Computed values

pseudomorphic Al0.25Ga0.75N on GaN(0001), Ga atom (bonded to 4 N at 1.94 to 1.96 Å; 3.4 Å from the defect's centre; 1.6 Å into the GaN from the interface at the N face (000-1) of GaN) at interstitial H (charge +1; 2.8 Å into the GaN from the interface at the N face (000-1) of GaN) in a stack by r2SCAN ΔSCF on HSE06 geometries (remark: atoms' shifts narrowly missed their lab check; one small model of the interface; the alloy is an ordered stand-in) -> E<sub>B</sub>(Ga 2p, with defect) − E<sub>B</sub>(Ga 2p, same atom without defect) 0.35 eV
amorphous oxide of In and Ga in the atomic ratio 2:1, Ga atom (with a share of the trapped electrons; neighbours O at 1.82, 1.95 and 2.02 Å; nearest metal Ga at 2.49 Å; 2.31 Å from the defect) at an O vacancy holding one H (charge -1; as H on metal; the missing O was bonded to 2 In and 2 Ga; nearest metals In at 1.9 Å, Ga at 2.1 Å, In at 2.2 Å, Ga at 2.3 Å and Ga at 3.4 Å) by HSE06 ΔSCF on r2SCAN geometries (remark: not checked against measurements; a learned potential made the glass; it may ionize in a larger cell; metals trap two of the electrons, and in HSE06 such forms are almost never as stable as charge +1; includes a lasting rearrangement of the glass; without the cell's charged background, about 0.2 eV higher per unit of positive charge) -> gallium 2p core-level binding energy minus its mean value in the film without defects -0.57 eV
amorphous multicomponent oxide with In, Ga and Zn cations in a mole ratio of 1:4:1, Ga atom (neighbours O at 1.81, 1.85 and 1.86 Å; H at 1.62 Å; nearest metal Ga at 2.95 Å; 1.62 Å from the defect) at an O vacancy holding two H (charge 0; as two H on metals; the missing O was bonded to 3 Ga and 1 Zn; nearest metals Ga at 1.7 Å, Ga at 2.0 Å, Ga at 2.4 Å, Zn at 2.7 Å and Ga at 3.5 Å) by r2SCAN ΔSCF (remark: not checked against measurements; a learned potential made the glass) -> gallium 2p core-level binding energy minus its mean value in the film without defects -0.03 eV
amorphous In-Ga oxide (In:Ga = 1:2), Ga atom (neighbours O at 1.80, 1.83 and 1.85 Å; H at 1.70 Å; nearest metal Ga at 3.03 Å; 1.7 Å from the defect) at an O vacancy holding one H (charge +1; as H on metal; the missing O was bonded to 1 In and 3 Ga; nearest metals Ga at 1.9 Å, Ga at 1.9 Å, Ga at 2.4 Å, In at 2.7 Å and Ga at 3.2 Å) by HSE06 ΔSCF on r2SCAN geometries (remark: not checked against measurements; a learned potential made the glass; without the cell's charged background, about 0.2 eV higher per unit of positive charge) -> gallium 2p core-level binding energy minus its mean value in the film without defects -0.01 eV
amorphous multicomponent oxide with In, Ga and Zn cations in a mole ratio of 3:2:1, Ga atom (with a share of the trapped electrons; neighbours O at 1.92, 1.94 and 1.96 Å; nearest metal In at 2.70 Å; 2.84 Å from the defect) at an O vacancy holding one H (charge -1; as H on metal; the missing O was bonded to 1 In and 2 Ga; nearest metals Ga at 1.8 Å, In at 2.4 Å, Ga at 2.8 Å, In at 3.4 Å and Ga at 3.5 Å) by HSE06 ΔSCF on r2SCAN geometries (remark: not checked against measurements; a learned potential made the glass; it may ionize in a larger cell; metals trap two of the electrons, and in HSE06 such forms are almost never as stable as charge +1; without the cell's charged background, about 0.2 eV higher per unit of positive charge) -> gallium 2p core-level binding energy minus its mean value in the film without defects -0.98 eV
Al<sub>2</sub>O<sub>3</sub> layer on the (0001) surface of GaN, Ga atom (bonded to 1 H at 1.64 Å and 3 N at 1.94 to 1.97 Å; bonded to the added H; 0.9 Å into the GaN from the interface at the Ga face (0001) of GaN) at an O vacancy with added 2 H (charge 0; 0.7 Å into the amorphous Al2O3 from the interface at the Ga face (0001) of GaN) in a stack by HSE06 ΔSCF (remark: atoms' shifts narrowly missed their lab check; one small model of the interface; the glass has partly ordered) -> ΔBE(Ga 2p) vs. the interior average of defect-free GaN 0.09 eV
amorphous oxide of In and Ga in the atomic ratio 1:5, Ga atom (neighbours O at 1.86, 1.88 and 1.92 Å; H at 1.54 Å; nearest metal Ga at 3.16 Å; 1.54 Å from the defect) at an O vacancy holding one H (charge -1; as H on metal; the missing O was bonded to 1 In and 2 Ga; nearest metals Ga at 1.7 Å, In at 1.9 Å, Ga at 2.1 Å, Ga at 3.1 Å and Ga at 3.6 Å) by r2SCAN ΔSCF (remark: not checked against measurements; a learned potential made the glass; metals trap two of the electrons, and in HSE06 such forms are almost never as stable as charge +1; without the cell's charged background, about 0.2 eV higher per unit of positive charge) -> gallium 2p core-level binding energy minus its mean value in the film without defects -0.24 eV
amorphous form of Ga<sub>2</sub>O<sub>3</sub>, Ga atom (neighbours O at 1.82, 1.84 and 1.88 Å; H at 1.58 Å; nearest metal Ga at 3.03 Å; 1.58 Å from the defect) at an O vacancy holding one H (charge +1; as H on metal; the missing O was bonded to 3 Ga; nearest metals Ga at 1.7 Å, Ga at 1.9 Å, Ga at 2.3 Å, Ga at 3.0 Å and Ga at 3.7 Å) by LAK ΔSCF on r2SCAN geometries (remark: not checked against measurements; a learned potential made the glass; without the cell's charged background, about 0.2 eV higher per unit of positive charge) -> gallium 2p core-level binding energy minus its mean value in the film without defects 0.31 eV
amorphous SiO2 on amorphous InGaZnO4, Ga atom (bonded to 3 O at 1.80 to 1.83 Å and 1 F at 1.91 Å; bonded to the added F; 5.8 Å into the amorphous InGaZnO4 from the interface) at an O vacancy with added F (charge +1; 6.4 Å into the amorphous InGaZnO4 from the interface) in a stack by PBEsol ΔSCF on HSE06 geometries (remark: atoms' shifts narrowly missed their lab check; one small model of the interface) -> core-level shift (CLS) of Ga 2p from its mean binding energy inside the pristine (defect-free) amorphous InGaZnO<sub>4</sub> 0.54 eV, initial-state contribution to the Ga 2p core-level shift relative to the mean line position inside defect-free amorphous InGaZnO<sub>4</sub> 0.47 eV, screening contribution to the Ga 2p binding-energy shift with respect to the average inside the a-InGaZnO<sub>4</sub> without the defect 0.07 eV
amorphous multicomponent oxide with In, Ga and Zn cations in a mole ratio of 3:1:1, Ga atom (neighbours O at 1.86, 1.90, 1.93, 2.00 and 2.05 Å; nearest metal In at 3.10 Å), defect-free, quenched sample 5 by HSE06 ΔSCF on r2SCAN geometries (remark: not checked against measurements; a learned potential made the glass) -> gallium 2p core-level binding energy minus its mean value in the film without defects 0.05 eV
wurtzite gallium mononitride in P6<sub>3</sub>mc, hexagonal, Os at the Ga position, charge +1, atom: Ga with 4 N at 1.93 to 1.98 Å, 3.2 Å from the defect by r2SCAN ΔSCF (remark: such values missed their lab check, which had only other elements) -> Ga 2p XPS chemical shift relative to the defect-free host 0.39 eV, Ga 2p initial-state CLS vs. defect-free bulk 0.48 eV, final-state contribution to the Ga 2p core-level shift relative to the perfect crystal -0.09 eV
amorphous multicomponent oxide with In, Ga and Zn cations in a mole ratio of 2:3:1, Ga atom (neighbours O at 1.88, 1.92, 1.94 and 2.00 Å; H at 1.61 Å; nearest metal Ga at 2.99 Å; 1.61 Å from the defect) at an O vacancy holding one H (charge -1; as H on metal; the missing O was bonded to 1 In, 2 Ga and 1 Zn; nearest metals In at 1.6 Å, Ga at 2.0 Å, Ga at 2.1 Å, Zn at 2.7 Å and Ga at 3.5 Å) by LAK ΔSCF on r2SCAN geometries (remark: not checked against measurements; a learned potential made the glass; it may ionize in a larger cell; metals trap two of the electrons, and in HSE06 such forms are almost never as stable as charge +1; without the cell's charged background, about 0.2 eV higher per unit of positive charge) -> gallium 2p core-level binding energy minus its mean value in the film without defects -0.31 eV
zinc-blende GaAs in F-43m, interstitial Ni, charge 0, atom: Ga with 1 Ni at 2.42 Å and 4 As at 2.44 to 2.52 Å, 2.4 Å from the defect by HSE06 ΔSCF on r2SCAN geometries (remark: such values missed their lab check, which had only other elements; one k-point can split like atoms by about 0.3 eV) -> Ga 2p XPS chemical shift relative to the defect-free host -0.14 eV
amorphous Ga-Zn oxide (Ga:Zn = 5:1), metal atom (of those within 4 Å) whose 1s level changes most at interstitial H (charge +1) by HSE06 ΔSCF on r2SCAN geometries (remark: not checked against measurements; a learned potential made the glass; without the cell's charged background, about 0.2 eV higher per unit of positive charge; some sites include a lasting rearrangement of the glass) -> Ga 2p binding energy minus its mean value in the defect-free film (averaged over 22 Ga sites) 0.33 eV, lower end of the range of Ga 2p binding-energy shifts ΔE<sub>b</sub> at 22 Ga sites (zero at the Ga mean of the film without defects) -0.25 eV, XPS binding-energy shift of Ga 2p from the gallium average in the defect-free film (highest value among 22 sites where the probed atom is Ga) 0.74 eV, avg. ΔBE(Ga 2p) (16 sites bonded to 4 O, vs. mean Ga BE of the defect-free film) 0.39 eV, avg. ΔBE(Ga 2p) (5 sites bonded to 5 O, vs. mean Ga BE of the defect-free film) 0.19 eV, Zn 2p binding energy minus its mean value in the defect-free film (averaged over 11 Zn sites) 0.24 eV
a-Al<sub>2</sub>O<sub>3</sub>/a-InGaZnO<sub>4</sub> stack, Ga atom (bonded to 4 O at 1.80 to 1.89 Å; 1.2 Å from the defect's centre; 0.8 Å into the amorphous InGaZnO4 from the interface) at an O vacancy with added 2 H (charge +4; 1.9 Å into the amorphous InGaZnO4 from the interface) in a stack by r2SCAN ΔSCF on HSE06 geometries (remark: atoms' shifts narrowly missed their lab check; one small model of the interface; includes a wider rearrangement of the stack; atoms move off their sites; the passivant doesn't stay bonded at the defect) -> E<sub>B</sub>(Ga 2p, with defect) − E<sub>B</sub>(Ga 2p, same atom without defect) 1.98 eV